| Crystal | Symmetry | Case | Theory | Remark | Result |
|---|---|---|---|---|---|
| monoclinic AgPtTe₄ (silver platinum telluride) | P2/m | - | r2SCAN+rVV10 | - | states at the Fermi level per eV per atom of its element (Ag 4d) 0.16; states at the Fermi level per eV per atom of its element (Pt 5d) 0.23; states at the Fermi level per eV per atom of its element (Te 5s) 0.019; states at the Fermi level per eV per atom of its element (Te 5p) 0.47 |
| rhombohedral Ba₄NiO₆ (barium nickel oxide) | R3̄c | - | r2SCAN+U | - | electrons per atom (filled shells, Ba 5p) 5.8; band centre from the valence band top (filled shells, Ba 5p) -11.01 eV; electrons per atom (filled shells, Ni 3d) 8.1; band centre from the valence band top (filled shells, Ni 3d) -3.56 eV; electrons per atom (filled shells, O 2p) 5.2; band centre from the valence band top (filled shells, O 2p) -1.61 eV |
| orthorhombic NiFeTa₄O₁₂ (nickel iron tantalum oxide) | Cmmm | - | r2SCAN+U | - | net moment 0.00 μB per atom |
| glaserite-type V₂LuK₃O₈ | - | - | r2SCAN shifted to the HSE06 gap | - | refractive index at 589 nm (across c) 1.86; refractive index at 589 nm (along c) 1.93 |
| hexagonal SrIr₆Si₄ (strontium iridium silicide) | P6̄m2 | - | DFT-r2SCAN | - | plasma frequency 3.31 eV; rms Fermi velocity 4.77 ×10⁵ m/s; resistivity times mean free path 22.9 ×10⁻¹⁶ Ω m²; lowest plasma frequency 3.15 eV; highest plasma frequency 3.61 eV; resistivity times mean free path along best axis 20.3 ×10⁻¹⁶ Ω m² |
| monoclinic AuY₄TeSe₂ | P2/m | - | r2SCAN+rVV10 | - | nearest neighbours (Y–Se) 2.86 Å; nearest neighbours (Y–Au) 2.90 Å; nearest neighbours (Y–Te) 3.03 Å |
| Sc2NiAs2 | P63/mmc | - | DFT-r2SCAN | - | density 5.58 g/cm³ |
| tetragonal La₂Cu₃AuGe₄ (lanthanum copper gold germanide) | P4̄m2 | - | DFT-r2SCAN | - | field gradient Vzz (La) 2.46 ×10²¹ V/m²; field gradient's asymmetry (La) 0.04; quadrupole coupling size (La) 12.3 MHz; highest NQR line (La) 2.63 MHz |
| triclinic C₁₂H₁₆Cd₅Cl₂N₂₈O₂ | P1̄ | - | r2SCAN+rVV10 | - | mean Bader charge (Cd) 1.31 e; mean Bader charge (C) 0.53 e; mean Bader charge (O) -1.13 e; mean Bader charge (N) -0.37 e; mean Bader charge (H) 0.06 e; mean Bader charge (Cl) -0.65 e |
| monoclinic NiSrP₂O₇ | P2₁/c | - | r2SCAN+U | - | mean electron mass 9.70 electron masses |
| C16H38N4O4 | P-1 | - | r2SCAN+rVV10 | - | electrons per atom (filled shells, N 2p) 4.2; band centre from the valence band top (filled shells, N 2p) -4.47 eV |
| TaMoIr6 | P4/mmm | - | DFT-r2SCAN | - | absorption of a small sphere in water (400 to 700 nm) 6.8 μm²/μm³; absorption of a small sphere in water (700 to 1350 nm) 2.7 μm²/μm³ |
| hexagonal Mo-Ru compound MoRu₂ | P6₃/mmc | - | DFT-r2SCAN | - | interband ε2 (3 eV) 26; interband ε2 (5 eV) 12 |
| monoclinic Bi₂SbS₄I | C2/m | 121Sb Mössbauer spectroscopy | r2SCAN+rVV10 | - | isomer shift against InSb (Sb) -8.64 mm/s; quadrupole coupling (Sb) 1.96 mm/s; field gradient Vzz (Sb) -4.46 ×10²¹ V/m²; field gradient's asymmetry (Sb) 0.39 |
| monoclinic InSbO₄ (indium antimonate) | P2₁/c | - | DFT-r2SCAN | - | energy of formation -1.72 eV per atom |
| Tb3Pt2Ga9 | Immm | - | DFT-r2SCAN | - | unscreened plasma energy of free electrons 4.03 eV; least unscreened plasma energy over polarisations 2.78 eV; lowest plasmon 14.79 eV; sunlight absorbed by an opaque piece 42 %; daylight through a 10 nm film 18 %; width of hyperbolic range 0.00 eV |
| WNiIr2 | Pmmm | - | DFT-r2SCAN | - | colour CIELAB (L*) 83; colour CIELAB (a*) 0.00; colour CIELAB (b*) 1; colour CIELAB (C*) 1 |
| Zr3Pd2PtAl3 | P-62m | - | DFT-r2SCAN | metallic, and in good metals electrons carry most of the heat | electronic thermal conductivity by Wiedemann Franz at 300 K 7.3 W/(m K); bulk over shear modulus 2.37; longitudinal sound speed 5.48 km/s; transverse sound speed 2.85 km/s; mean sound speed 3.18 km/s; Debye temperature 363 K; minimum lattice thermal conductivity 0.91 W/(m K) |
| Ag6Sn5 | C2/c | - | DFT-r2SCAN | - | electrons per atom (filled shells, Ag 4d) 9.8; band centre from the Fermi level (filled shells, Ag 4d) -5.28 eV; electrons per atom (filled shells, Sn 5s) 1.7; band centre from the Fermi level (filled shells, Sn 5s) -7.07 eV; electrons per atom (filled shells, Sn 5p) 2.7; band centre from the Fermi level (filled shells, Sn 5p) -2.93 eV |
| Sr2YCu2MnO7 | Ima2 | - | r2SCAN+U | - | mean Bader basin volume (Sr) 16.4 Å³; mean Bader basin volume (Y) 11.8 Å³; mean Bader basin volume (Cu) 9.5 Å³; mean Bader basin volume (Mn) 11.1 Å³; mean Bader basin volume (O) 13.5 Å³ |
| orthorhombic HgZnNi₂F₈ (mercury zinc nickel fluoride) | Cmmm | - | r2SCAN+U | - | mean Bader charge (Hg) 1.36 e; mean Bader charge (Zn) 1.54 e; mean Bader charge (Ni) 1.51 e; mean Bader charge (F) -0.74 e |
| rhombohedral Cs₄SmTb₃Se₈ (cesium samarium terbium selenide) | R3̄m | - | r2SCAN+rVV10 shifted to the HSE06 gap | - | refractive index at long wavelengths 2.29; electronic permittivity 5.26; refractive index at 589 nm 2.45; birefringence at long wavelengths 0.077; birefringence at 589 nm 0.111; onset of direct absorption at 1 per μm 3.19 eV |
| rhombohedral Ca-La-Mg compound CaLa₂Mg₉ | R3̄m | - | DFT-r2SCAN | - | interband ε2 (0.5 eV) 124; interband ε2 (0.75 eV) 60; interband ε2 (1 eV) 36; interband ε2 (1.25 eV) 27; interband ε2 (1.5 eV) 23; interband ε2 (2 eV) 14 |
| monoclinic Ac₄AgO₇ (actinium silver oxide) | C2/m | - | DFT-r2SCAN | - | states at the Fermi level 0.052 per eV per atom |